Calculated properties

According to r²SCAN+rVV10, cesium lanthanum sulfide (CsLaS2) (space group R-3m) has a V/N of 32 Å3/atom.

At the PBEsol level, As1 K2 S3 Tl1 (space group P2_13) shows a calculated energy band gap of 2.2 eV.

At the r²SCAN level, lithium magnesium boride (LiMg2B4) (space group Immm) shows a mass density of 2.15 g/cm3, a cohesive energy per atom of 4.28 eV atom⁻¹ and a DOS at EF of 0.244 per eV per atom.

At the r²SCAN+rVV10 level, Na2MgGeS4 (space group Pc) shows a V/N of 22 Å3/atom.

According to r²SCAN, PaOs2 (space group Fd-3m) has a mass density of 18.86 g/cm3, an E_compound − E_competing phases of 49 meV per atom, a cohesive energy per atom of 7.82 eV atom⁻¹ and a DOS at EF of 1.90 per eV per atom.

At the PBEsol level, As1 Se1 Sn2 (space group P4/mmm) shows a mass density of 6.58 g/cm3 and a DOS at EF of 0.50 per eV per atom.

According to r²SCAN+rVV10, ZrNbTe2I2 (space group Imm2) has a V/N of 31 Å3/atom.

At the r²SCAN+rVV10 level, titanium tungsten nickel boride (TiW2NiB3) (space group Cmcm) shows a spin polarization of the current (negative for minority spin) of 0.0 %, a r.m.s. velocity on the Fermi surface of 3.69 10⁵ m/s, a minimum directional plasma frequency of 3.62 eV, a resistivity–MFP product of 13.5 10⁻¹⁶ Ω m², a ρλ figure of merit along the optimum axis of 12.7 10⁻¹⁶ Ω m² and a ρ × λ (worst-case axis) of 14.6 10⁻¹⁶ Ω m².

At the r²SCAN level, calcite-type InBO3 shows a mass density of 5.49 g/cm3, an E_compound − E_competing phases of -90 meV per atom and a cohesive energy per atom of 5.71 eV atom⁻¹.

At the r²SCAN+U level, Co1 O6 Sb1 Sr2 (space group I4/mmm) shows a highest magnetic moment on any atom of 2.98 μ_B, a spontaneous magnetization of 0.00 T and a FM stabilisation energy against the most favourable competing order of -67.8 meV per magnetic atom.

According to HSE06, KSbO3 (space group R-3) has a calculated minimum vertical gap between the valence and conduction bands of 4.84 eV.

At the r²SCAN level, Tl3PO4 (space group P63) shows a mass density of 7.34 g/cm3, an E_compound − E_competing phases of -190 meV per atom and a cohesive energy per atom of 4.31 eV atom⁻¹.

According to r²SCAN+rVV10, magnesium manganese iodide (MgMnI4) (space group R-3m) has a mass density of 4.80 g/cm3, an E_compound − E_competing phases of 0 meV per atom and a cohesive energy per atom of 2.87 eV atom⁻¹.

At the PBEsol, harmonic level, sodium lithium copper nitride (Na2LiCu3N2) (space group C2/m) shows a PBEsol frequency of the lowest zone-center optical mode (imaginary given as negative) of 10 cm⁻¹, a PBEsol maximum zone-center phonon frequency without the nonanalytic term of 782 cm⁻¹, a min ωph(q) over cell-doubling q (PBEsol, < 0 if imaginary) of 34 cm⁻¹, a most negative imaginary-mode wavenumber calculated with the PBEsol functional (0 if none) of 0 cm⁻¹, a highest phonon frequency calculated with PBEsol of 808 cm⁻¹ and an average phonon wavenumber in GGA-PBEsol of 277 cm⁻¹.

According to r²SCAN+rVV10, rubidium actinium sulfide (RbAcS2) (space group R-3m) has a formation enthalpy of -2.2 eV atom⁻¹.

According to r²SCAN, potassium platinum phosphide (KPt2P2) (space group I4/mmm) has a formation enthalpy of -0.5 eV atom⁻¹.

At the r²SCAN+rVV10, for the best-conducting or the mean polarisation level, sodium barium oxide (NaBa2O) (space group Cmme) shows a lowest plasmon resonance energy (max-conductivity or avg. polarization) of 3.09 eV.

According to r²SCAN, Bi1 Cu1 O1 S1 (space group P4/nmm) has a CBM effective mass of 0.32 m₀.

At the LDA against the same mixture level, intermetallic LiRuIn2 (space group Fm-3m) (compare: mixture) shows a formation energy with respect to competing phases (LDA) of 34 meV per atom.

At the rev-vdW-DF2 level, intermetallic SrCu (space group P6_3/mmc) shows a net spin moment of 0.0 μ_B/atom.

According to HSE06, Ge1 O6 Sb1 Y1 (space group P312) has a calculated energy band gap of 5.6 eV.

At the r²SCAN+rVV10 level, tetragonal SiS2 shows a modulus of rigidity (G) of 22.9 GPa and an elastic modulus of 55.8 GPa.

At the r²SCAN level, In1 N5 P2 Si1 (space group P2_12_12_1) shows a formation enthalpy of -0.5 eV atom⁻¹.

According to r²SCAN, Th2Hg (space group I4/mcm) has a formation enthalpy of -0.2 eV atom⁻¹.